First-principles data

When NiPt₅ (P4/mmm, No. 123) is calculated with r2SCAN, the density of states within about 0.2 eV of the Fermi level is 1.041 states/eV per atom, the spin polarisation near the Fermi level is -29.91 % and the largest spin moment on one atom is 1.074 μB.